Simulation summary

Task: estimate the DFT (r2SCAN) result for a single B atom inserted into amorphous Ta2N (in one cell, at the highest saddle of the easiest endless path, with nearby atoms N 1.61, Ta 2.30, Ta 2.39, Ta 2.49, Ta 2.67, Ta 2.68 Å away) (remark: a learned potential made the glass).
Answer: imaginary vibrational frequency of B in the fixed host (lowest of three modes) 240 cm⁻¹, B vibrational frequency (host atoms fixed, middle of three modes) 432 cm⁻¹ and boron vibrational wavenumber in the fixed host (highest of three modes) 569 cm⁻¹